Computed values

DD-r2SCANH run on Ca₃ZnMnO₆ (R-3c, rhombohedral), Li_Zn center, substituted fraction x = 1/4 (remark: not the ground state) finished: calculated gap between the highest occupied and lowest unoccupied levels = 0.000 eV, M_tot per cell = 13 Bohr magnetons, maximum local spin moment = 2.738 Bohr magnetons
DFT-PBEsol run on Cs₄KH₅ (R-3m, rhombohedral), (11-20) surface, 8.6 Å thin film finished: electron affinity = 0.83 eV